Computed values

At the HSE06 level, orthorhombic Sr6Y3CdAg5 (space group #26) (middle pair) shows an average DOS within approximately ±0.4 eV of the Fermi level of 0.718 states/eV per atom.
According to LAK, hexagonal SrPd2Al (space group #194) has an average DOS within approximately ±0.4 eV of the Fermi level of 0.420 states/eV per atom.
According to SOGGA, orthorhombic V11Cr (space group #65) has an average DOS within approximately ±0.4 eV of the Fermi level of 1.550 states/eV per atom.
According to HSE06, a neutral missing tellurium atom (site 1 of 3) in triclinic Sc5SiTe5 (space group #2) (33-atom cell) has an average DOS within approximately ±0.4 eV of the Fermi level of 0.372 states/eV per atom.
At the r2SCAN level, monoclinic Nb3Mo2CrC4N2 (space group #12) (remark: not the ground state; doubtful) shows an average DOS within approximately ±0.4 eV of the Fermi level of 0.480 states/eV per atom.
At the HSE06 level, a neutral missing strontium atom in tetragonal Sr2Pd3InGe4 (space group #115) (30-atom cell) shows an average DOS within approximately ±0.4 eV of the Fermi level of 0.380 states/eV per atom.
According to PBEsol, TiNb5C2N4 (space group P1) has an average DOS within approximately ±0.4 eV of the Fermi level of 0.427 states/eV per atom.
According to HSE06, ZrReS4 (space group C2/m) has an average DOS within approximately ±0.4 eV of the Fermi level of 0.257 states/eV per atom.